DFT results

compound & space group & system & functional & remark & formation energy with Fermi level at valence band top (charge +3) [eV] & formation energy with Fermi level at valence band top (charge +2) [eV] & formation energy with Fermi level at valence band top (charge +1) [eV] & formation energy with Fermi level at valence band top (charge 0) [eV] & formation energy with Fermi level at valence band top (charge -1) [eV] \\
\hline
tetragonal yttrium niobate & I4$_{1}$/a & nitrogen atom occupying an oxygen lattice site, in the growth that favours it most & r²SCAN with HSE06 band edges & further charges may be stable & -2.67 & -1.01 & 0.78 & 2.65 & 4.55 \\